When the reaction [C4H9S]* + MoCl5 → Cl* + [C4H9S]MoCl4* at a full inhibitor layer of butanethiol (bound by BuSH → C4H9S* + ½ H2; 5.9 per nm²) on bare molybdenum(110) (1.54 nm² cell, gas at 10 Pa) is calculated with transition-state theory on r2SCAN+rVV10 (remark: not checked against measurements; each molecule is taken to wait as the bound ion; from a constrained structure, not a true saddle; the adsorbed precursor is ionized, so this holds only at about one per cell; the product can fall back, so it assumes a further step that takes 1 s; the rate leaves out the wait in a deeper state, so may be far too fast; the top may be a constrained point on the way into the layer; with estimated vibrations), the log10 of the net rate per site in s⁻¹ at 250 °C, ignoring competing reactions is -13.3, the log10 of the net rate per site in s⁻¹ at 400 °C, ignoring competing reactions is -8.5 and the log10 of the net rate per site in s⁻¹ at 550 °C, ignoring competing reactions is -8.9.
When the reaction HfCp(NMe2)3 → Hf(C5H5)(NMe2)2* + NMe2* (HfCp(NMe2)3 = (cyclopentadienyl)tris(dimethylamido)hafnium) at a full inhibitor layer of butylamine (bound by BuNH2 → C4H10N* + ½ H2; 2.5 per nm²) on bare ruthenium(0001) (1.57 nm² cell, gas at 10 Pa) is calculated with transition-state theory on optB88-vdW//r2SCAN+rVV10 (remark: not checked against measurements; an unconfirmed saddle; the inhibitors move aside, over an unknown barrier; the product can fall back, so it assumes a further step that takes 1 s; with estimated vibrations), the log10 of the net rate per site in s⁻¹ at 150 °C, ignoring competing reactions is -23.1, the log10 of the net rate per site in s⁻¹ at 250 °C, ignoring competing reactions is -20.4 and the log10 of the net rate per site in s⁻¹ at 350 °C, ignoring competing reactions is -20.2.
We ran transition-state theory on HSE06-D3(BJ)//r2SCAN+rVV10 on the reaction O-H* + HfCl4 → O-HfCl3* + HCl at a full inhibitor layer of aniline (bound by aniline + OH* → C6H6N* + H2O; 4.5 per nm²) on amorphous Al2O3 with 7.2 OH per nm² (1.11 nm² cell, gas at 10 Pa) (remark: not checked against measurements; from a constrained structure, not a true saddle; one patch of a glass that a learned potential made; other bonds change too; the final products' energy is unknown; the slab has a lower form; with estimated vibrations) and found that its log10 of the net rate per site in s⁻¹ at 150 °C, ignoring competing reactions is -55.0, its log10 of the net rate per site in s⁻¹ at 250 °C, ignoring competing reactions is -44.5 and its log10 of the net rate per site in s⁻¹ at 350 °C, ignoring competing reactions is -37.4.
We ran transition-state theory on r2SCAN+rVV10 on the reaction RuCp2 → C10H9Ru* + H* (by C-H scission; RuCp2 = bis(cyclopentadienyl)ruthenium) on TiN(111), with a full layer of O in the places of the next N, and H on one O in three (0.93 nm² cell, gas at 10 Pa) (remark: this method missed its lab check on sticking probabilities; a structure isn't fully relaxed; the product can fall back, so it assumes a further step that takes 1 s; with estimated vibrations) and found that its log10 of the net rate per site in s⁻¹ at 150 °C, ignoring competing reactions is -32.1, its log10 of the net rate per site in s⁻¹ at 250 °C, ignoring competing reactions is -25.9, its log10 of the net rate per site in s⁻¹ at 350 °C, ignoring competing reactions is -22.1 and its log10 of the net rate per site in s⁻¹ at 450 °C, ignoring competing reactions is -20.6.
When the reaction [C2H3O2]H* + Hf(NMe2)4 → [C2H3O2]Hf(NMe2)3* + HNMe2 (Hf(NMe2)4 = tetrakis(dimethylamido)hafnium) at a full inhibitor layer of acetic acid (bound by AcOH + OH* → C2H3O2* + H2O; 3.9 per nm²), less one molecule per cell, on a-Ta2O5 (4.7 OH/nm²) (1.27 nm² cell, gas at 10 Pa) is calculated with transition-state theory on HSE06-D3(BJ)//r2SCAN+rVV10 (remark: not checked against measurements; one patch of a glass that a learned potential made; the slab has a lower form; with estimated vibrations), the log10 of the net rate per site in s⁻¹ at 150 °C, ignoring competing reactions is 4.0, the log10 of the net rate per site in s⁻¹ at 250 °C, ignoring competing reactions is 2.3 and the log10 of the net rate per site in s⁻¹ at 350 °C, ignoring competing reactions is 0.9.
We ran transition-state theory on rev-vdW-DF2//r2SCAN+rVV10 on the reaction O-H* + Mo(C6H6)2 → O-Mo(C6H6)(C6H6·H)* on hydroxylated monoclinic ZrO2(-111), with 4.5 bridging OH per nm² (1.33 nm² cell, gas at 10 Pa) (remark: this method missed its lab check on sticking probabilities; a lower path may exist; a structure isn't fully relaxed; from a constrained structure, not a true saddle; with estimated vibrations) and found that its log10 of the net rate per site in s⁻¹ at 150 °C, ignoring competing reactions is -24.7, its log10 of the net rate per site in s⁻¹ at 250 °C, ignoring competing reactions is -20.0, its log10 of the net rate per site in s⁻¹ at 350 °C, ignoring competing reactions is -16.9 and its log10 of the net rate per site in s⁻¹ at 450 °C, ignoring competing reactions is -14.8.
When the reaction HfCl4 → HfCl3* + Cl* on bare amorphous HfO2 (1.19 nm² cell, gas at 10 Pa) is calculated with transition-state theory on HSE06-D3(BJ)//r2SCAN+rVV10 (remark: r2SCAN+rVV10 missed its lab check on sticking probabilities; an unconfirmed saddle; one patch of a glass that a learned potential made; other bonds change too; the adsorbed molecule has a nearly broken bond; the product can fall back, so it assumes a further step that takes 1 s; with estimated vibrations), the log10 of the net rate per site in s⁻¹ at 150 °C, ignoring competing reactions is 3.4, the log10 of the net rate per site in s⁻¹ at 250 °C, ignoring competing reactions is 2.8, the log10 of the net rate per site in s⁻¹ at 350 °C, ignoring competing reactions is 2.4 and the log10 of the net rate per site in s⁻¹ at 450 °C, ignoring competing reactions is 2.0.
We ran transition-state theory on HSE06-D3(BJ)//r2SCAN+rVV10 on the reaction O-[C3H9Si]* + SiH2I2 → O-SiH2I* + [C3H9Si]I at a full inhibitor layer of (dimethylamino)trimethylsilane (bound by SiMe3(NMe2) + H* → SiC3H9* + C2H7N; 0.7 per nm²) on methylated a-SiO2 (SiOCH model) with 2.8 Si-CH3 and 1.4 OH per nm² (1.45 nm² cell, gas at 10 Pa) (remark: not checked against measurements; one patch of a glass that a learned potential made; the slab may have a lower form; with estimated vibrations) and found that its log10 of the net rate per site in s⁻¹ at 250 °C, ignoring competing reactions is -17.6, its log10 of the net rate per site in s⁻¹ at 400 °C, ignoring competing reactions is -13.9 and its log10 of the net rate per site in s⁻¹ at 550 °C, ignoring competing reactions is -11.5.
When the reaction SiH2I2 → SiH2I* + I* at a full inhibitor layer of butanethiol (bound by BuSH → C4H9S* + ½ H2; 6.1 per nm²) on bare copper(111) (1.48 nm² cell, gas at 10 Pa) is calculated with transition-state theory on r2SCAN+rVV10 (remark: not checked against measurements; a higher saddle may lie on the way; no saddle was found; other bonds change too; the inhibitors move aside, over an unknown barrier; the product can fall back, so it assumes a further step that takes 1 s; the products lie above the transition state; with estimated vibrations), the log10 of the net rate per site in s⁻¹ at 250 °C, ignoring competing reactions is -29.3, the log10 of the net rate per site in s⁻¹ at 400 °C, ignoring competing reactions is -25.5 and the log10 of the net rate per site in s⁻¹ at 550 °C, ignoring competing reactions is -23.0.
When the reaction [C2H3O2]* + HfI4 → I* + [C2H3O2]HfI3 at a full inhibitor layer of acetic acid (bound by AcOH + NH2* → C2H3O2* + NH3; 4.3 per nm²), less one molecule per cell, on a-Si3N4 slab terminated by NH2 (4.3 nm⁻²) and NH (4.3 nm⁻²) (1.16 nm² cell, gas at 10 Pa) is calculated with transition-state theory on HSE06-D3(BJ)//r2SCAN+rVV10 (remark: not checked against measurements; its edge-sharing tetrahedra may be unusually reactive; one patch of a glass that a learned potential made; the slab has a lower form; with estimated vibrations), the log10 of the net rate per site in s⁻¹ at 150 °C, ignoring competing reactions is -20.3, the log10 of the net rate per site in s⁻¹ at 250 °C, ignoring competing reactions is -14.0 and the log10 of the net rate per site in s⁻¹ at 350 °C, ignoring competing reactions is -9.6.
We ran transition-state theory on r2SCAN+rVV10 on the reaction Hf(NO3)4 → HfN4O12* (with its ring open) at a full inhibitor layer of acetylacetone (enol) (bound by Hacac → C5H7O2* + ½ H2; 2.7 per nm²), less one molecule per cell, on bare tungsten(110) (1.48 nm² cell, gas at 10 Pa) (remark: not checked against measurements; an upper limit; its electronic state is in doubt; other bonds change too; with estimated vibrations) and found that its log10 of the net rate per site in s⁻¹ at 150 °C, ignoring competing reactions is 4.1, its log10 of the net rate per site in s⁻¹ at 250 °C, ignoring competing reactions is 4.0 and its log10 of the net rate per site in s⁻¹ at 350 °C, ignoring competing reactions is 4.0.
We ran transition-state theory on optB88-vdW//r2SCAN+rVV10 on the reaction TiCl4 → TiCl3* + Cl* on amorphous TiO2 with 4.1 OH per nm² (1.46 nm² cell, gas at 10 Pa) (remark: r2SCAN+rVV10 missed its lab check on sticking probabilities; one patch of a glass that a learned potential made; the adsorbed molecule has a nearly broken bond; the product can fall back, so it assumes a further step that takes 1 s; with estimated vibrations) and found that its log10 of the net rate per site in s⁻¹ at 150 °C, ignoring competing reactions is -3.2, its log10 of the net rate per site in s⁻¹ at 250 °C, ignoring competing reactions is -3.5, its log10 of the net rate per site in s⁻¹ at 350 °C, ignoring competing reactions is -5.0 and its log10 of the net rate per site in s⁻¹ at 450 °C, ignoring competing reactions is -6.2.